Calculated properties

ωB97M-V/SMD//B3LYP-D4 predicts that the aqueous oxidation of the Si-Si bond of Si(OSiH3)(SiH3)(OH)-SiH3 (a cluster model of silicon with oxygen) by peracetic acid (3 further explicit waters, etchant at 1 mol/L, multistep oxidation) (remark: this method missed its lab check; the change with temperature is unreliable) has an activation free energy at 80 °C (largest rise from the reactants or any earlier minimum) of 92.0 kJ mol⁻¹ and a log10 of the pseudo-first-order Eyring rate constant per bond in s⁻¹ at 80 °C and 1 mol/L etchant of -0.7.
ωB97M-V/SMD//B3LYP-D4 predicts that the Si–C cleavage reaction of Si(CH₂SiH₃)F₂-CH₂SiH₃ (a cluster modeling SiC or SiCO) with HF in water (3 further explicit waters, etchant at 1 mol/L, associative path) (remark: this method missed its lab check; the change with temperature is unreliable) has an activation free energy at 80 °C (largest rise from the reactants or any earlier minimum) of 167.0 kJ mol⁻¹ and a log10 of the pseudo-first-order Eyring rate constant per bond in s⁻¹ at 80 °C and 1 mol/L etchant of -11.8.
ωB97M-V/SMD//B3LYP-D4 predicts that the aqueous-phase reaction of the HF₂⁻ anion with the cyclic silicon nitride cluster Si(NH₂)₂NH(SiH₂NH) that breaks the Si–N bond of Si(NH₂)₂-NH (3 further explicit waters, etchant at 1 mol/L, associative path) (remark: this method missed its lab check; the change with temperature is unreliable; ωB97M-V's Si-N barriers are far below those from measured etch rates) has an activation free energy at 80 °C (largest rise from the reactants or any earlier minimum) of 47.7 kJ mol⁻¹ and a log10 of the pseudo-first-order Eyring rate constant per bond in s⁻¹ at 80 °C and 1 mol/L etchant of 5.8.
ωB97M-V/SMD//B3LYP-D4 predicts that silicon–hydrogen bond hydrolysis by liquid water for silicon modeled as a Si(SiH₃)₂F-H cluster (3 further explicit waters, in pure water, associative path) (remark: this method missed its lab check; the change with temperature is unreliable) has an activation free energy at 80 °C (largest rise from the reactants or any earlier minimum) of 84.3 kJ mol⁻¹, a lg(k/s⁻¹) per bond from Eyring theory in pure H2O at 80 °C of 0.4, an activation free energy at 160 °C (largest rise from the reactants or any earlier minimum) of 96.9 kJ mol⁻¹ and a lg(k/s⁻¹) per bond from Eyring theory in pure H2O at 160 °C of 1.3.
ωB97M-V/SMD//B3LYP-D4 gives Si–Si bond rupture in aqueous medium with HF₂⁻ as the etching species (silicon represented by the cluster SiH₂F–SiH₃) (3 further explicit waters, etchant at 1 mol/L, associative path) (remark: this method missed its lab check; the change with temperature is unreliable) an activation free energy at 80 °C (largest rise from the reactants or any earlier minimum) of 74.4 kJ mol⁻¹ and a log10 of the pseudo-first-order Eyring rate constant per bond in s⁻¹ at 80 °C and 1 mol/L etchant of 1.9.
ωB97M-V/SMD//B3LYP-D4 predicts that the Al–N bond-breaking reaction of the AlN model cluster Al(OH)₂(H₂O)-NHAl(OH)₂(H₂O) with HO₂⁻ (O–O bond retained) in water (3 further explicit waters, etchant at 1 mol/L, a path on which the metal first binds the new group) (remark: this method missed its lab check; the change with temperature is unreliable; the metal has fewer neighbors than in many solids, so may react far more easily than its film; the metal may hold too few waters; ωB97M-V's barriers on metals are below measured ones; forms with a further bridge, which can be much lower, were left out) has an activation free energy at 80 °C (largest rise from the reactants or any earlier minimum) of 65.9 kJ mol⁻¹ and a log10 of the pseudo-first-order Eyring rate constant per bond in s⁻¹ at 80 °C and 1 mol/L etchant of 3.1.
ωB97M-V/SMD//B3LYP-D4 gives water attack on cluster-modeled SiO₂ (Si(OH)₃-OSi(OH)₃) with Si-O bond rupture in aqueous solution (no further explicit waters, etchant at 1 mol/L, associative path) (remark: this method missed its lab check; the change with temperature is unreliable) an activation free energy at 80 °C (largest rise from the reactants or any earlier minimum) of 141.4 kJ mol⁻¹, a lg(k/s⁻¹) per bond from Eyring theory in pure H2O at 80 °C of -8.0, an activation free energy at 160 °C (largest rise from the reactants or any earlier minimum) of 150.3 kJ mol⁻¹ and a lg(k/s⁻¹) per bond from Eyring theory in pure H2O at 160 °C of -5.2.
ωB97M-V/SMD//B3LYP-D4 gives the aqueous cleavage of the Si-O bond of Si(CH3)2(CH2OC(O)(C(CH3)(=CH2)))-OCH2CH3 by OH⁻ (3 further explicit waters, etchant at 1 mol/L, associative path) (remark: this method missed its lab check; the change with temperature is unreliable) an activation free energy at 80 °C (largest rise from the reactants or any earlier minimum) of 66.7 kJ mol⁻¹ and a log10 of the pseudo-first-order Eyring rate constant per bond in s⁻¹ at 80 °C and 1 mol/L etchant of 3.0.